DFT results

| Compound | Theory | Remark | Result |
|---|---|---|---|
| Ag (111)–TiO2-terminated cubic perovskite-type BaTiO3 (001) interface | r2SCAN+rVV10 | this method failed a lab check: a work of adhesion's change between two substrates | work of interfacial separation per unit area 0.90 J/m²; interfacial work of adhesion (bounded above by 2γ of the metal) 0.90 J/m²; contact angle (CA) 106 degrees |
| Y2SiO5 (10-1) [C2/c]/BaSiF6 (11-20) [R-3m] | r2SCAN+rVV10 | - | interface separation energy 0.78 J/m²; minimum distance across the interface d_min 2.34 Å; interface dipole potential step ΔV 0.19 eV |
| BP (110) [F-43m]/TiO2 (101) [I41/amd] | r2SCAN+rVV10 | - | interface separation energy 0.91 J/m²; minimum distance across the interface d_min 1.46 Å; interface dipole potential step ΔV 0.29 eV |
| Ca2Si (001) [Pnma]/CdCN2 (01-12) [R-3m] | r2SCAN+rVV10 | - | interface separation energy 1.24 J/m²; minimum distance across the interface d_min 2.33 Å; interface dipole potential step ΔV -0.91 eV |
| FeSi (110) [P213]/Mg2Ge (110) [Fm-3m] | r2SCAN+rVV10 | - | interface separation energy 2.61 J/m²; minimum distance across the interface d_min 2.48 Å; interface dipole potential step ΔV 1.64 eV |
| Ta2C (0001) [P-3m1]/SrP (10-10) [P-62m] | r2SCAN+rVV10 | this method failed a lab check: work of separation | interface separation energy 2.65 J/m² |
| F-43m NbRuSb(100) on Cmce Ba5Sb4(100) | r2SCAN+rVV10 | - | interface separation energy 1.60 J/m²; minimum distance across the interface d_min 2.76 Å; interface dipole potential step ΔV 0.00 eV |
| Pnna GeAsSe(001) on Pnma GeSe(100) | r2SCAN+rVV10 | - | interface separation energy 0.29 J/m²; minimum distance across the interface d_min 3.29 Å; interface dipole potential step ΔV -0.02 eV |
| Cr (110)–fluorite-type ThO2 (110) interface | r2SCAN+rVV10 | this method failed a lab check: a work of adhesion's change between two substrates | work of interfacial separation per unit area 1.59 J/m²; interfacial work of adhesion (bounded above by 2γ of the metal) 1.59 J/m²; contact angle (CA) 120 degrees |
| R-3m PtTe(0001) on C2/m AlNbO4(001) | r2SCAN+rVV10 | this method failed a lab check: work of separation | interface separation energy 0.33 J/m² |
| Ir (001)–cuprite-type Cu2O (111) interface | r2SCAN+rVV10 | this method failed a lab check: a work of adhesion's change between two substrates | work of interfacial separation per unit area 2.87 J/m²; interfacial work of adhesion (bounded above by 2γ of the metal) 2.87 J/m²; contact angle (CA) 101 degrees |
| Rh (100) [Fm-3m]/TlAlF4 (001) [P4/mmm] | r2SCAN+rVV10 | this method failed a lab check: work of separation | interface separation energy 0.76 J/m² |
| P42/mnm SnO2(110) on I-42d MgGeP2(110) | r2SCAN+rVV10 | - | interface separation energy 1.81 J/m²; minimum distance across the interface d_min 1.62 Å; interface dipole potential step ΔV 0.71 eV |
| MnTiO3 (01-12) [R-3]/FeP2 (001) [Pnnm] | r2SCAN+rVV10 | - | interface separation energy 1.89 J/m²; minimum distance across the interface d_min 1.71 Å; interface dipole potential step ΔV -1.03 eV |
| Cu (111)–orthorhombic perovskite-type NaTaO3 (001) interface | r2SCAN+rVV10 | this method failed a lab check: a work of adhesion's change between two substrates | work of interfacial separation per unit area 0.85 J/m²; interfacial work of adhesion (bounded above by 2γ of the metal) 0.85 J/m²; contact angle (CA) 123 degrees |
| YZn (100) [Pm-3m]/Pb2ZrTiO6 (110) [I4mm] [perovskite (100)] | r2SCAN+rVV10 | this method failed a lab check: work of separation | interface separation energy 2.31 J/m² |
| Pnnm PtGe2(110) on Fm-3m SrF2(110) | r2SCAN+rVV10 | this method failed a lab check: work of separation | interface separation energy 0.37 J/m² |
| Cr5B3 (101) [I4/mcm]/Pt (100) [Fm-3m] | r2SCAN+rVV10 | - | interface separation energy 5.66 J/m²; minimum distance across the interface d_min 2.03 Å; Φ(Cr5B3) − Φ(Pt) -1.30 eV |
| Cr (110)–Ti-terminated aluminium diboride-type TiB2 (0001) interface | r2SCAN+rVV10 | - | work of interfacial separation per unit area 4.56 J/m²; interfacial work of adhesion (bounded above by 2γ of the metal) 4.56 J/m²; interfacial separation 2.39 Å |
| I-42d ZnSnAs2(110) on P-4m2 AlGaAs2(100) [zincblende (110)] | r2SCAN+rVV10 | - | interface separation work (W_sep) 1.78 J/m²; closest atomic contact across the interface 2.43 Å; interfacial dipole shift 0.02 eV |
| DyH2 (110) [Fm-3m]/Ca3Ti2O7 (100) [Cmc21] | r2SCAN+rVV10 | this method failed a lab check: work of separation | interface separation energy 1.21 J/m² |
| PbSe (110) [Fm-3m]/Cu2SnS3 (010) [Cc] | r2SCAN+rVV10 | - | interface separation energy 0.63 J/m²; minimum distance across the interface d_min 2.63 Å; interface dipole potential step ΔV -1.13 eV |
| Pt(001) on YF3(010) (β-YF3 structure) | r2SCAN+rVV10 | this method failed a lab check: a work of adhesion's change between two substrates | work of interfacial separation per unit area 0.45 J/m²; interfacial work of adhesion (bounded above by 2γ of the metal) 0.45 J/m²; contact angle (CA) 145 degrees |
| Fm-3m Ag(100) on 4H SiC(10-10) | r2SCAN+rVV10 | this method failed a lab check: work of separation | interface separation energy 2.11 J/m² |